Relaxed structures from a DFT study of one Sr atom on free-standing monolayer h-BN with a Stone-Wales defect

They can include metastable forms and reference structures, such as a clean host or a free molecule. Learned potentials proposed many of the starting structures, and made any amorphous part.

A slab (B36N36Sr), relaxed in r2SCAN+rVV10:
73
Lattice="14.9964 0 0 -7.4982 12.9873 0 0 0 14" pbc="T T F"
N 6.804 10.278 5.676
B 5.558 11.019 5.728
B 7.977 11.142 5.742
N 4.304 10.362 5.806
B 6.853 8.879 5.866
N 5.716 12.442 5.92
B 7.213 12.599 5.88
N 5.597 8.199 5.973
N 8.138 8.234 6.036
B 4.342 8.935 5.977
B 3.109 11.146 6.033
N -5.721 10.504 6.124
B 12.013 0.272 6.172
B 8.17 6.804 6.227
N 3.103 8.275 6.249
B 9.346 9.029 6.153
N 1.847 10.46 6.195
N 3.197 12.589 6.152
B 9.437 0.33 6.328
N 6.917 6.095 6.322
B 5.647 6.803 6.272
N -4.393 8.312 6.342
B 1.856 9.022 6.31
B 0.602 11.193 6.332
N 12.052 1.718 6.439
N 9.478 1.769 6.435
B 9.463 4.646 6.449
N 9.429 6.094 6.356
B 10.654 6.849 6.41
B -3.169 9.072 6.433
N -3.217 10.534 6.444
N -0.67 10.501 6.422
B -4.502 11.27 6.401
N 0.643 12.633 6.377
B 6.879 0.368 6.521
B 8.212 2.497 6.517
B 10.764 2.461 6.462
N 8.205 3.939 6.496
N 10.728 3.916 6.508
B 6.945 4.668 6.513
N 4.408 6.143 6.545
B 3.149 6.873 6.541
N -1.908 8.343 6.528
N 0.606 8.333 6.51
B -0.654 9.058 6.487
B -1.937 11.228 6.478
N 6.936 1.804 6.6
B 11.965 4.657 6.609
N -3.086 6.123 6.562
B -1.869 6.893 6.624
N -1.92 12.67 6.56
B 4.313 0.414 6.717
N 0.306 0.576 6.734
B 13.305 2.446 6.695
B 5.695 2.538 6.749
N 5.694 3.981 6.715
B 0.636 6.908 6.72
N -4.528 12.734 6.653
N -1.766 3.93 6.775
B 4.452 4.736 6.796
N -0.614 6.189 6.793
N 1.91 6.212 6.82
B 1.791 0.655 6.88
N -0.337 1.882 6.935
N 4.429 1.85 6.896
B -0.577 4.752 6.939
B 3.251 2.649 7.125
N 3.219 4.08 7.093
B 1.955 4.808 7.078
B 0.772 2.726 7.205
N 0.696 4.132 7.212
N 2.008 2 7.27
Sr 7.035 11.516 8.324

A slab (B36N36Sr), relaxed in r2SCAN+rVV10:
73
Lattice="14.9964 0 0 -7.4982 12.9873 0 0 0 14" pbc="T T F"
Sr 0.751 1.623 5.492
N 6.754 10.248 6.854
B 5.517 11 6.982
B 7.912 11.086 7.041
B 6.805 8.863 7.108
N 4.263 10.345 7.123
N 5.642 12.427 7.125
B 7.123 12.551 7.163
N 5.553 8.184 7.286
N 8.09 8.215 7.281
B 4.301 8.925 7.309
N -5.765 10.476 7.331
B 3.067 11.128 7.335
B 11.965 0.247 7.402
B 9.3 9.006 7.374
N 3.143 12.573 7.417
B 8.122 6.79 7.493
N 1.802 10.444 7.505
B 9.389 0.314 7.589
N 6.871 6.08 7.623
N 9.382 6.078 7.607
B 5.604 6.795 7.598
B 10.608 6.833 7.648
N -4.437 8.292 7.569
N 3.062 8.266 7.598
B 1.814 9.01 7.637
B -4.56 11.243 7.63
B 0.556 11.178 7.618
N 0.592 12.618 7.647
N 12.005 1.706 7.655
N 9.429 1.756 7.687
B 10.715 2.447 7.697
N 10.682 3.902 7.743
B 9.415 4.632 7.702
B -3.218 9.054 7.675
N -3.267 10.517 7.687
N -0.719 10.486 7.7
B -1.988 11.211 7.736
B 6.83 0.353 7.788
B 8.166 2.482 7.784
N 8.157 3.924 7.769
B 11.916 4.646 7.845
B 6.899 4.655 7.81
N -3.131 6.108 7.804
N -1.955 8.328 7.792
N 0.56 8.321 7.825
B -0.701 9.043 7.773
N -1.972 12.655 7.819
N 0.276 0.585 7.89
N 6.887 1.79 7.875
B 13.247 2.442 7.882
N 4.367 6.135 7.898
B -1.917 6.88 7.888
B 3.109 6.867 7.893
N -4.583 12.716 7.893
B 4.264 0.397 7.976
B 5.651 2.523 8.041
N -1.811 3.92 8.007
N 5.648 3.966 8.029
B 0.59 6.898 8.038
B 1.738 0.621 8.142
N -0.359 1.886 8.059
B 4.412 4.727 8.132
N -0.663 6.177 8.082
N 4.382 1.833 8.181
B -0.628 4.743 8.214
N 1.865 6.204 8.165
B 3.21 2.636 8.408
B 0.729 2.723 8.447
N 3.174 4.067 8.424
B 1.911 4.801 8.407
N 1.956 1.984 8.497
N 0.645 4.121 8.508

A slab (B36N36Sr), relaxed in r2SCAN+rVV10:
73
Lattice="14.9964 0 0 -7.4982 12.9873 0 0 0 14" pbc="T T F"
Sr 6.726 11.804 4.963
N 6.765 10.259 7.279
B 5.533 11.001 7.514
B 7.949 11.116 7.54
B 6.825 8.868 7.568
N 4.283 10.356 7.641
N 5.676 12.437 7.583
N 8.109 8.228 7.749
N 5.574 8.197 7.769
B 4.319 8.929 7.811
N -5.737 10.485 7.842
B 3.083 11.142 7.839
B 7.166 12.547 7.775
B 11.979 0.274 7.888
B 9.326 9.022 7.869
N 3.168 12.588 7.9
B 8.143 6.802 7.975
N 1.824 10.458 8.006
B 9.405 0.33 8.076
N 6.892 6.092 8.105
N 9.403 6.09 8.095
B 5.624 6.802 8.084
B 10.631 6.844 8.143
N -4.415 8.303 8.068
N 3.083 8.276 8.094
B 1.834 9.021 8.138
B 0.574 11.191 8.115
B -4.537 11.262 8.144
N 0.614 12.631 8.137
N 12.028 1.714 8.153
N 9.449 1.767 8.173
B 10.738 2.458 8.193
N 10.703 3.912 8.242
B 9.436 4.643 8.195
B -3.195 9.067 8.179
N -3.244 10.528 8.195
N -0.697 10.498 8.2
B -1.967 11.224 8.239
B 6.846 0.365 8.277
B 8.183 2.494 8.27
N 8.177 3.935 8.256
B 6.918 4.664 8.295
B 11.941 4.653 8.346
N -3.11 6.118 8.301
N -1.932 8.339 8.292
N 0.583 8.333 8.322
B -0.68 9.055 8.273
N -1.952 12.666 8.314
N 0.286 0.605 8.436
N 6.906 1.802 8.357
B 13.287 2.444 8.416
N 4.388 6.147 8.382
B -1.894 6.89 8.383
B 3.127 6.873 8.381
N -4.562 12.728 8.397
B 4.276 0.407 8.471
B 5.664 2.533 8.522
N -1.791 3.928 8.512
N 5.668 3.978 8.51
B 0.611 6.906 8.526
B 1.752 0.651 8.623
N -0.356 1.888 8.634
B 4.428 4.733 8.611
N -0.641 6.187 8.568
N 1.885 6.213 8.644
N 4.398 1.845 8.662
B -0.603 4.748 8.702
B 3.22 2.641 8.906
N 3.192 4.076 8.895
B 1.928 4.804 8.881
N 1.977 1.994 9.037
B 0.745 2.724 8.957
N 0.667 4.129 8.987

A slab (B36N36Sr), relaxed in r2SCAN+rVV10:
73
Lattice="14.9964 0 0 -7.4982 12.9873 0 0 0 14" pbc="T T F"
Sr 1.705 0.3 5.337
N 6.769 10.239 6.952
B 5.533 10.993 7.072
B 7.927 11.08 7.119
B 6.822 8.856 7.205
N 4.28 10.337 7.208
N 5.666 12.42 7.206
B 7.137 12.546 7.273
N 5.57 8.176 7.378
N 8.108 8.206 7.373
B 4.318 8.916 7.396
N -5.742 10.465 7.419
B 3.085 11.121 7.413
B 11.985 0.246 7.476
B 9.319 8.991 7.466
N 3.164 12.567 7.489
B 8.14 6.779 7.582
N 1.82 10.436 7.583
B 9.409 0.307 7.659
N 12.026 1.698 7.734
N 6.888 6.071 7.706
N 9.401 6.068 7.695
B 5.62 6.784 7.68
B 10.627 6.82 7.739
N -4.418 8.282 7.662
N 3.078 8.256 7.678
B 1.831 9.001 7.717
B -4.538 11.225 7.721
B 0.574 11.17 7.691
N 0.611 12.61 7.715
N 9.448 1.747 7.758
B 10.738 2.437 7.775
N 8.175 3.914 7.847
N 10.701 3.892 7.829
B 9.434 4.621 7.787
B -3.198 9.041 7.767
N -3.249 10.508 7.78
N -0.702 10.478 7.778
B -1.967 11.203 7.813
B 6.85 0.346 7.851
N 6.903 1.782 7.938
B 8.184 2.473 7.854
B 6.916 4.644 7.887
B 11.938 4.632 7.933
N -3.112 6.097 7.894
N -1.936 8.319 7.881
N 0.578 8.312 7.906
B -0.683 9.034 7.856
N -1.956 12.648 7.878
N -4.574 12.719 7.914
B 4.286 0.397 8.027
N 0.301 0.597 7.95
B 13.278 2.426 7.98
N 4.382 6.122 7.969
B -1.897 6.868 7.974
B 3.123 6.855 7.967
B 5.665 2.515 8.107
N -1.791 3.907 8.096
N 5.664 3.956 8.1
B 0.607 6.886 8.116
N -0.347 1.872 8.188
B 4.424 4.713 8.201
N -0.644 6.166 8.162
N 1.881 6.191 8.238
B 1.738 0.629 8.254
N 4.395 1.824 8.25
B -0.607 4.728 8.298
B 3.218 2.622 8.512
N 3.188 4.053 8.498
B 1.924 4.786 8.487
B 0.739 2.706 8.56
N 0.662 4.11 8.602
N 1.973 1.968 8.663

A slab (B36N36Sr), relaxed in r2SCAN+rVV10:
73
Lattice="14.9964 0 0 -7.4982 12.9873 0 0 0 14" pbc="T T F"
B 11.888 0.346 5.258
B 1.891 0.352 5.301
B 4.39 0.352 5.314
B 6.889 0.352 5.302
B 9.387 0.351 5.273
B 14.389 0.351 5.272
N -0.609 1.795 5.265
N 1.89 1.795 5.295
N 4.39 1.795 5.308
N 6.889 1.795 5.296
N 9.388 1.795 5.266
N 11.888 1.795 5.284
B 0.643 2.518 5.283
B 3.14 2.517 5.302
B 5.639 2.517 5.303
B 8.136 2.517 5.284
B 10.633 2.519 5.263
B 13.143 2.519 5.262
N -1.859 3.959 5.268
N 0.641 3.959 5.286
N 3.14 3.959 5.299
N 5.639 3.959 5.299
N 8.139 3.959 5.286
N 10.638 3.959 5.269
B -0.607 4.682 5.285
B 1.891 4.681 5.296
B 4.39 4.681 5.299
B 6.888 4.681 5.296
B 9.386 4.682 5.285
B 11.888 4.683 5.278
N -3.108 6.123 5.296
N -0.609 6.124 5.297
N 1.89 6.124 5.298
N 4.39 6.124 5.297
N 6.889 6.124 5.297
N 9.388 6.124 5.297
B -1.858 6.846 5.305
B 0.641 6.846 5.302
B 3.14 6.845 5.297
B 5.639 6.845 5.297
B 8.138 6.846 5.301
B 10.638 6.846 5.305
N -4.358 8.288 5.316
N -1.859 8.288 5.317
N 0.641 8.288 5.306
N 3.14 8.288 5.293
N 5.639 8.288 5.293
N 8.139 8.288 5.304
B -3.109 9.01 5.321
B -0.609 9.01 5.314
B 1.89 9.009 5.298
B 4.39 9.009 5.289
B 6.889 9.009 5.297
B 9.388 9.01 5.313
N -5.608 10.453 5.313
N -3.109 10.453 5.324
N -0.609 10.453 5.314
N 1.89 10.453 5.29
N 4.39 10.452 5.277
N 6.889 10.453 5.289
B -4.358 11.174 5.319
B -1.859 11.174 5.32
B 0.64 11.174 5.3
B 3.14 11.171 5.277
B 5.64 11.171 5.276
B 8.139 11.174 5.298
N -6.858 12.618 5.289
N -4.358 12.618 5.314
N -1.859 12.618 5.315
N 0.641 12.618 5.291
N 3.14 12.617 5.261
N 5.639 12.617 5.26
Sr 11.9 1.77 8.742

A slab (B36N36Sr), relaxed in r2SCAN+rVV10:
73
Lattice="14.9964 0 0 -7.4982 12.9873 0 0 0 14" pbc="T T F"
N 0.638 0.555 5.444
B 7.309 12.633 6.022
B 1.84 0.616 6.192
N -4.457 12.696 6.323
N -3.188 10.5 6.397
N -0.653 10.478 6.447
B -4.456 11.239 6.355
B -1.914 11.199 6.427
N 5.768 12.525 6.372
B 9.424 0.342 6.538
B 12.013 0.337 6.517
B 4.329 0.372 6.532
N -4.405 8.305 6.524
N -1.908 8.325 6.503
B -3.166 9.047 6.465
B -0.651 9.034 6.49
B 9.335 9.015 6.542
N -5.701 10.476 6.47
N 1.866 10.462 6.499
B 5.599 11.098 6.528
B 7.99 11.111 6.493
B 0.613 11.185 6.476
B 3.128 11.172 6.506
N -1.902 12.638 6.494
N 0.643 12.624 6.512
N 3.202 12.615 6.495
B 6.874 0.352 6.551
N 6.883 1.788 6.645
N 9.416 1.78 6.61
N -3.136 6.143 6.606
B -1.895 6.877 6.586
B 0.609 6.868 6.644
B 10.61 6.853 6.588
N 8.111 8.246 6.64
N 0.603 8.31 6.552
N 3.1 8.276 6.634
B 1.858 9.017 6.555
B 4.351 8.971 6.637
N 4.35 10.412 6.58
B 5.623 2.503 6.742
B 8.15 2.495 6.653
B 10.685 2.488 6.684
N 8.138 3.936 6.707
N 10.646 3.941 6.701
B 9.392 4.654 6.683
B 11.881 4.693 6.692
N 1.859 6.138 6.728
N 6.87 6.089 6.735
N 9.377 6.102 6.651
N -0.643 6.163 6.667
B 3.108 6.836 6.71
B 5.606 6.793 6.728
B 8.123 6.805 6.672
N 5.589 8.223 6.69
B 6.84 8.907 6.665
N 6.817 10.322 6.652
N 4.359 1.799 6.763
N 11.957 1.772 6.759
N 5.624 3.941 6.813
N -1.873 3.998 6.815
B 6.88 4.649 6.751
B -0.634 4.723 6.797
B 4.367 4.662 6.847
N 4.355 6.098 6.768
N 0.619 4.013 6.889
B 1.866 4.7 6.852
B 3.115 2.524 6.978
N 3.116 3.966 6.958
N 1.862 1.81 7.105
B 13.172 2.558 7.064
B 0.577 2.595 7.17
N -0.636 1.987 7.586
Sr 0.165 0.122 8.556

A slab (B36N36Sr), relaxed in r2SCAN+rVV10:
73
Lattice="14.9964 0 0 -7.4982 12.9873 0 0 0 14" pbc="T T F"
N 1.108 0.537 5.399
B -6.979 12.426 5.654
B 8.002 10.967 6.422
B 2.025 0.672 6.501
N -5.68 10.44 6.727
B -4.425 11.225 6.771
N -4.395 12.687 6.807
N 6.808 10.382 6.907
B -3.168 9.037 7.048
B 9.338 8.998 7.008
N -3.186 10.49 6.953
B 4.357 0.376 7.123
N -4.41 8.3 7.104
N -1.921 8.317 7.126
N 8.096 8.273 7.142
B -0.666 9.028 7.132
B 6.827 8.957 7.125
N 4.311 10.415 7.082
N -0.672 10.47 7.116
B -1.918 11.195 7.065
B 5.541 11.159 7.052
B -1.91 6.869 7.215
B 10.597 6.851 7.223
N 0.582 8.305 7.186
N 3.081 8.284 7.235
B 1.834 9.017 7.187
B 4.326 8.992 7.178
N 1.829 10.457 7.167
B 0.587 11.185 7.171
B 3.084 11.174 7.16
N -1.903 12.633 7.16
N 0.601 12.624 7.235
N 3.108 12.612 7.241
B 9.365 0.349 7.285
B 11.906 0.317 7.337
B 6.856 0.36 7.255
N 4.361 1.808 7.333
N 6.863 1.799 7.348
B 11.859 4.689 7.349
N -3.153 6.141 7.257
N 1.847 6.147 7.334
N 9.355 6.121 7.302
N -0.66 6.157 7.272
B 8.105 6.83 7.281
B 0.591 6.865 7.256
B 3.094 6.851 7.327
N 5.584 8.265 7.256
N 5.604 12.53 7.283
N 1.868 1.822 7.386
N 9.371 1.791 7.367
B 3.116 2.541 7.45
B 5.615 2.522 7.39
B 8.123 2.512 7.379
B 10.642 2.498 7.419
N -1.893 3.987 7.406
N 0.613 4.018 7.377
N 8.113 3.957 7.411
N 10.615 3.955 7.398
B -0.651 4.712 7.356
B 1.855 4.71 7.4
B 6.863 4.676 7.424
B 9.368 4.671 7.373
N 4.347 6.125 7.403
N 6.855 6.12 7.38
B 5.596 6.831 7.352
N 11.889 1.778 7.49
B 0.583 2.581 7.516
N 3.108 3.979 7.511
N 5.61 3.963 7.464
B 4.357 4.686 7.468
B 13.15 2.53 7.589
N -0.599 1.918 7.843
Sr 7.51 12.87 8.601

A slab (B36N36Sr), relaxed in r2SCAN+rVV10:
73
Lattice="14.9964 0 0 -7.4982 12.9873 0 0 0 14" pbc="T T F"
Sr 13.796 0.592 5.482
N -6.824 12.847 6.596
N -0.661 2.091 7.104
B 1.871 0.421 7.194
N 1.876 1.881 7.368
B 0.6 2.636 7.425
B 13.162 2.632 7.626
N 4.361 1.815 7.74
N 11.935 1.791 7.711
B 3.107 2.554 7.686
B 7.378 12.534 7.704
N -4.438 12.644 7.652
B 12 0.325 7.836
B 4.331 0.368 7.756
N 5.756 12.489 7.77
B 6.869 0.361 7.913
B 9.416 0.351 7.941
N 6.878 1.802 7.906
N 9.404 1.794 7.915
B 5.615 2.52 7.89
B 10.664 2.509 7.894
N 0.625 4.025 7.879
N 3.115 3.983 7.923
N -1.899 12.641 7.89
B 8.138 2.514 7.966
N -1.883 4.026 8.021
N 5.62 3.959 8.025
N 10.636 3.958 8.036
B -0.626 4.732 8.039
B 1.867 4.714 8.011
B -4.454 11.23 8.02
B -1.915 11.204 8.012
N 0.641 12.632 7.96
N 3.196 12.619 7.962
N 8.13 3.954 8.071
B 4.362 4.678 8.072
B 6.872 4.669 8.139
B 9.381 4.675 8.135
B 11.869 4.717 8.123
N -3.182 10.501 8.09
N -0.652 10.486 8.087
N 1.866 10.473 8.138
B 0.612 11.193 8.058
B 3.128 11.176 8.114
N 1.859 6.147 8.193
N 4.355 6.11 8.243
N -3.143 6.16 8.241
N -0.64 6.17 8.196
B -1.894 6.887 8.239
B 0.61 6.878 8.217
N -1.906 8.334 8.236
N 0.603 8.323 8.23
B -0.651 9.046 8.189
B 1.858 9.029 8.232
B -3.164 9.058 8.228
N 4.349 10.426 8.25
B 5.607 11.102 8.207
N 6.866 6.104 8.301
N 9.369 6.118 8.277
B 3.108 6.846 8.262
B 5.604 6.812 8.338
B 10.603 6.874 8.29
N -4.407 8.324 8.319
N 3.099 8.288 8.309
B 8.117 6.83 8.364
N 5.59 8.244 8.432
B 4.351 8.985 8.354
B 9.338 9.047 8.403
N -5.684 10.506 8.351
B 8.013 11.161 8.427
N 8.11 8.271 8.48
B 6.84 8.946 8.504
N 6.814 10.369 8.518

A slab (B36N36Sr), relaxed in r2SCAN+rVV10:
73
Lattice="14.9964 0 0 -7.4982 12.9873 0 0 0 14" pbc="T T F"
Sr 13.102 1.057 5.229
B 1.875 0.362 8.749
B 4.374 0.362 8.748
N 1.874 1.805 8.745
N 4.373 1.805 8.747
B 0.628 2.528 8.745
B 3.125 2.527 8.743
B 5.623 2.526 8.747
B 8.121 2.527 8.749
N 0.624 3.969 8.745
N 3.124 3.969 8.743
N 5.623 3.969 8.746
N 8.122 3.969 8.746
N 10.622 3.969 8.747
B -0.625 4.692 8.747
B 1.875 4.691 8.743
B 4.374 4.691 8.745
B 6.872 4.691 8.745
B 9.371 4.691 8.743
B 11.87 4.692 8.747
N -3.125 6.133 8.744
N -0.625 6.133 8.747
N 1.874 6.134 8.747
N 4.373 6.134 8.747
N 6.873 6.134 8.745
N 9.372 6.134 8.742
B -1.875 6.855 8.746
B 0.625 6.855 8.748
B 3.124 6.855 8.748
B 5.623 6.855 8.746
B 8.122 6.855 8.743
B 10.621 6.855 8.742
N -4.375 8.298 8.744
N -1.875 8.298 8.75
N 5.623 8.298 8.747
N 8.122 8.298 8.743
B -3.125 9.02 8.748
B 6.873 9.018 8.745
B 9.372 9.019 8.743
N -5.625 10.463 8.746
N 6.872 10.462 8.749
B -4.375 11.184 8.747
B 8.123 11.183 8.749
N -4.375 12.627 8.748
B 6.872 0.362 8.754
B 9.37 0.362 8.761
B 11.868 0.36 8.77
B 14.374 0.36 8.764
N -0.626 1.804 8.752
N 6.873 1.805 8.752
N 9.372 1.805 8.755
N 11.872 1.804 8.756
B 10.618 2.528 8.751
B 13.121 2.53 8.763
N -1.875 3.969 8.757
N 0.624 8.298 8.753
N 3.124 8.298 8.753
B -0.626 9.02 8.753
B 1.874 9.019 8.755
B 4.373 9.018 8.751
N -3.125 10.463 8.751
N -0.625 10.463 8.758
N 1.874 10.463 8.76
N 4.373 10.462 8.756
B -1.875 11.184 8.754
B 0.624 11.184 8.759
B 3.123 11.183 8.761
B 5.623 11.18 8.753
N -6.874 12.627 8.759
N -1.875 12.627 8.753
N 0.624 12.627 8.76
N 3.123 12.627 8.771
N 5.623 12.628 8.757

A slab (B36N36Sr), relaxed in r2SCAN+rVV10:
73
Lattice="14.9964 0 0 -7.4982 12.9873 0 0 0 14" pbc="T T F"
Sr -0.583 1.877 5.254
B 1.871 0.339 8.733
B 4.369 0.341 8.719
B 6.868 0.341 8.716
B 9.367 0.341 8.724
B 11.865 0.339 8.737
B 14.366 0.334 8.74
N -0.63 1.784 8.72
N 1.869 1.784 8.741
N 4.368 1.784 8.72
N 6.868 1.784 8.715
N 9.367 1.784 8.724
N 11.866 1.784 8.744
B 0.624 2.508 8.746
B 3.121 2.506 8.728
B 5.619 2.505 8.715
B 8.117 2.505 8.717
B 10.614 2.506 8.731
B 13.111 2.508 8.746
N -1.881 3.948 8.745
N 0.619 3.948 8.746
N 3.119 3.948 8.727
N 5.618 3.948 8.714
N 8.117 3.948 8.715
N 10.616 3.948 8.728
B -0.631 4.672 8.741
B 1.871 4.671 8.732
B 4.369 4.67 8.717
B 6.868 4.67 8.712
B 9.366 4.67 8.717
B 11.864 4.671 8.732
N -3.13 6.113 8.726
N -0.631 6.112 8.734
N 1.869 6.113 8.728
N 4.368 6.113 8.717
N 6.868 6.113 8.711
N 9.367 6.113 8.715
B -1.881 6.834 8.726
B 0.62 6.834 8.727
B 3.119 6.834 8.72
B 5.618 6.834 8.713
B 8.117 6.834 8.711
B 10.616 6.834 8.717
N -4.38 8.277 8.715
N -1.88 8.277 8.721
N 0.619 8.277 8.723
N 3.119 8.277 8.72
N 5.618 8.277 8.715
N 8.117 8.277 8.713
B -3.13 8.999 8.716
B -0.631 8.999 8.72
B 1.869 8.999 8.721
B 4.368 8.998 8.719
B 6.868 8.998 8.715
B 9.367 8.998 8.714
N -5.63 10.441 8.718
N -3.13 10.442 8.716
N -0.631 10.442 8.719
N 1.869 10.442 8.722
N 4.368 10.441 8.725
N 6.868 10.441 8.723
B -4.38 11.163 8.718
B -1.88 11.163 8.716
B 0.619 11.163 8.72
B 3.118 11.163 8.725
B 5.618 11.16 8.728
B 8.118 11.16 8.725
N -6.879 12.606 8.737
N -4.38 12.606 8.723
N -1.88 12.606 8.716
N 0.619 12.606 8.72
N 3.119 12.606 8.73
N 5.618 12.606 8.74
